Simulation summary

Compound & Space group & System & Method & Remark & Result \\
\hline
half-Heusler LiZnAs (110) surface & - & 12.5 Å thick layer & r²SCAN & - & ionisation energy 4.12 eV \\
Mn2HfWO8 & Cmmm & - & optB88-vdW & not the ground state & maximum site-projected spin moment 3.562 μB \\
HfPt2Ag & P4/mmm & neutral C interstitial, 32-atom cell & PBEsol & - & electronic DOS in a window of about ±0.4 eV centered on the Fermi energy 0.285 states/eV per atom \\
V$_{2}$Al$_{3}$ & P4/m, tetragonal & Al-site In ($\mathrm{In_{Al}}$) (next to 6 Al and 6 V), 1/18 substitution & HSEsol & - & electronic DOS in a window of about ±0.4 eV centered on the Fermi energy 0.428 states/eV per atom \\
CuPbAsO$_{4}$ (001) surface & P$\bar{1}$, triclinic & 15.0 Å thick layer & PBEsol & - & calculated electronic band gap 1.68 eV \\
MnGeCl$_{4}$ & C2/m, monoclinic & 2D form, 2 layers thick & HSE06 & - & calculated electronic band gap 4.02 eV \\
SnTeS & P4$_{2}$mc, tetragonal & - & r2SCAN+D3(BJ) & - & electronic DOS in a window of about ±0.4 eV centered on the Fermi energy 0.214 states/eV per atom; isotropic shear modulus μ (Hill approximation) 10.24 GPa; E$_{Hill}$ 27.18 GPa; mixing energy relative to SnS$_{2}$ and SnTe$_{2}$ in the P42/nmc structure 67.15 meV per atom; ν$_{H}$ 0.327 \\
Pd$_{5}$Au (100) surface & C2/m, monoclinic & 4.5 Å thick layer & AM05 & - & calculated electronic band gap 0.00 eV \\
Zr2AuAl2 & C2/m & - & OFR2 & - & electronic DOS in a window of about ±0.4 eV centered on the Fermi energy 0.623 states/eV per atom \\
D022 TaPd$_{3}$ & I4/mmm, tetragonal & Ta-site Sc (ScTa), doped with 20% scandium & r2SCAN+SOC & - & electronic DOS in a window of about ±0.4 eV centered on the Fermi energy 0.373 states/eV per atom \\
TaNb2Ru5 & Pbam & (100) surface, 8.1 Å film & r2SCAN+SOC & - & vacuum work function 4.20 eV \\
Nb$_{5}$Cr & Cmmm, orthorhombic & - & r²SCAN & - & cell volume per atom 17.0 A^3/atom \\
Nb$_{5}$B$_{2}$P & I4/mcm, tetragonal & - & r²SCAN & - & a-axis lattice constant 6.205 angstrom; c 11.53 angstrom \\
AcBr$_{2}$I & Cmcm, orthorhombic & - & rVV10 & - & calculated widest band gap in the vicinity of the Fermi level 2.725 eV; calculated gap between the highest occupied and lowest unoccupied levels 2.725 eV \\
Mg$_{4}$CdTe$_{5}$ & R3m, rhombohedral & neutral Te vacancy (VTe) (site 2 of 5), 30-atom cell, μ$_{i}$ = μ$_{i}$(pure element) & r²SCAN & - & energy of formation 4.16 eV \\
SiC$_{2}$N$_{4}$ & Pn$\bar{3}$m, cubic & - & HSE06 & - & cell volume per atom 20.9 A^3/atom \\
Mg$_{4}$GaSn$_{5}$ (110) surface & P4/mmm, tetragonal & 7.1 Å thick layer & r2SCAN+D3(BJ)-ATM & - & electronic DOS in a window of about ±0.2 eV centered on the Fermi energy 0.435 states/eV per atom \\
Zr$_{4}$AlC$_{3}$ & P6$_{3}$/mmc, hexagonal & - & LDA & - & electronic DOS in a window of about ±0.4 eV centered on the Fermi energy 0.271 states/eV per atom \\
Ni$_{6}$GaAl$_{5}$ & Cmmm, orthorhombic & neutral Al vacancy (VAl) (site 3 of 3), 36-atom cell, μ$_{i}$ = μ$_{i}$(pure element) & PBEsol & - & energy of formation 2.79 eV \\
BSb & P42/mnm & - & TASK & - & m$_{h}$* (harmonic average over directions) 0.236 mₑ \\
Ga$_{3}$NP$_{2}$ (100) surface & I$\bar{4}$m2, tetragonal & 5.5 Å thick layer & PBEsol+D3 & - & calculated electronic band gap 0.22 eV \\
Sc$_{3}$HfAl$_{8}$ & Cm, monoclinic & neutral Hf antisite on the Al site (HfAl) (site 2 of 4), 36-atom cell, μ$_{i}$ = μ$_{i}$(pure element) & HSE06 & doubtful: it includes the strain energy of another functional's geometry & energy of formation 1.92 eV \\
La$_{3}$Sc$_{2}$Ge$_{3}$ & P6$_{3}$/mcm, hexagonal & neutral Ge antisite on the Sc site (GeSc), calculated in a cell of 32 atoms & HISS & - & electronic DOS in a window of about ±0.4 eV centered on the Fermi energy 0.593 states/eV per atom \\
α-As$_{2}$Te$_{3}$ & C2/m, monoclinic & As-site W (WAs) (6-fold site), 1/12 substitution & LDA+U+SOC & doubtful: the moment doesn't fit the electron count, so bands are partly filled on this k-mesh & calculated gap between the highest occupied and lowest unoccupied levels 0.000 eV \\